Calculated properties

high quartz (SiO2) / DFT (PBEsol) / cell length a: 5.074 angstrom / c: 5.553 angstrom / D_calc: 2.417 g/cm^3; vs experiment: a = 4.997, c = 5.458 Å (β-quartz, high-temperature phase, listed with 575 C), density 2.533 g/cm³ (β-quartz)
InAu3, (100)-cut slab, ≈7 Å thick, Au → Cd substitution at the outermost Au sites / DFT (PBEsol) (remark: doubtful) / electronic DOS in a window of about ±0.2 eV centered on the Fermi energy: 0.259 states/eV per atom
NaKTe (Pnma), (001) face, 14.1 Å thick film / HSE06@PBE / electron affinity (EA): 1.57 eV
3R-MoSe2, two-dimensional (2D) nanosheet, number of layers: 3 / TPSS / calculated smallest valence-to-conduction band gap at the same k-point: 1.418 eV; vs experiment: bulk MoSe2 (P63/mmc): smallest direct gap 1.57 eV (300 K, A exciton transition energy, exciton binding not added)